Hf4V (C2/m)
functional: DFT-HSE06
density of states within about 0.4 eV of the Fermi energy: 0.548 states/eV per atom
spin polarisation in the vicinity of the Fermi level: -13.37 %
maximum site-projected spin moment: 2.364 μ_B

CrB-type YGe
functional: optB88-vdW
density of states within about 0.4 eV of the Fermi energy: 0.525 states/eV per atom

Ti2SeS (P-6m2), 3 + 3 superlattice
functional: GFN1-xTB (tight binding)
density of states within about 0.4 eV of the Fermi energy: 3.146 states/eV per atom

La2Y2GePTe2 (Cmmm), 3 + 3 superlattice
functional: r2SCAN+SOC
density of states within about 0.4 eV of the Fermi energy: 0.297 states/eV per atom

Pt2AgGa (P4/mmm)
functional: DFT-r2SCAN
density of states within about 0.4 eV of the Fermi energy: 0.234 states/eV per atom

HfZrNi2Si2Ge2 (Pm), 2/2 superlattice
functional: DFT-PBEsol
density of states within about 0.4 eV of the Fermi energy: 0.607 states/eV per atom

NbWB4 (R3m), 1 + 1 superlattice
functional: WC
density of states within about 0.4 eV of the Fermi energy: 0.244 states/eV per atom

cubic perovskite SrNbO3 (Pm-3m)
functional: DFT-PBEsol
density of states within about 0.4 eV of the Fermi energy: 0.237 states/eV per atom

Bi-I
functional: DFT (LDA)
density of states within about 0.4 eV of the Fermi energy: 0.224 states/eV per atom

FeNi4 (I4/m)
functional: DFT-PBEsol
density of states within about 0.4 eV of the Fermi energy: 1.166 states/eV per atom
spin polarisation in the vicinity of the Fermi level: -56.26 %
maximum site-projected spin moment: 2.693 μ_B

MoP2 (Cmc21)
functional: DFT-PBEsol
density of states within about 0.4 eV of the Fermi energy: 0.180 states/eV per atom

Hf2Sc4CuAu (Pmmm), 1 + 1 superlattice
functional: DFT-r2SCAN
density of states within about 0.4 eV of the Fermi energy: 1.073 states/eV per atom

Li2Cd2Ag (P4/n), 2/2 superlattice
functional: DFT-r2SCAN
density of states within about 0.4 eV of the Fermi energy: 0.283 states/eV per atom

Ag3Al (Pmmn)
functional: DFT-PBEsol
density of states within about 0.4 eV of the Fermi energy: 0.301 states/eV per atom

ordered Mo0.5W0.5N (P-6m2), 4/4 superlattice
functional: MGGAC
density of states within about 0.4 eV of the Fermi energy: 0.565 states/eV per atom

Cu6InSn (P-6m2), 1/1 superlattice
functional: DFT-r2SCAN
density of states within about 0.4 eV of the Fermi energy: 0.282 states/eV per atom

Pd2B (Pnnm)
functional: LDA+SOC
density of states within about 0.4 eV of the Fermi energy: 0.274 states/eV per atom

TiCo2Al2 (R3m)
functional: TM
density of states within about 0.4 eV of the Fermi energy: 0.928 states/eV per atom
spin polarisation in the vicinity of the Fermi level: -20.43 %
maximum site-projected spin moment: 0.833 μ_B

A15 V3Sn (Pm-3n)
functional: HLE17
density of states within about 0.4 eV of the Fermi energy: 1.457 states/eV per atom

Hf2Zr2C (P4/mmm), 1 + 1 superlattice
functional: BEEF-vdW
density of states within about 0.4 eV of the Fermi energy: 1.110 states/eV per atom

WC-type MoN (P-6m2)
functional: rMS-RPBEl
density of states within about 0.4 eV of the Fermi energy: 0.551 states/eV per atom

HfZrTeSe (Pm), 1/1 superlattice
functional: DFT-r2SCAN
density of states within about 0.4 eV of the Fermi energy: 0.359 states/eV per atom

Zn4Ga2MgAl (C2/m), 2/2 superlattice
functional: DFT-PBEsol
density of states within about 0.4 eV of the Fermi energy: 0.310 states/eV per atom

Hf2OsIn3 (P63/mmc)
functional: DFT-r2SCAN
density of states within about 0.4 eV of the Fermi energy: 0.610 states/eV per atom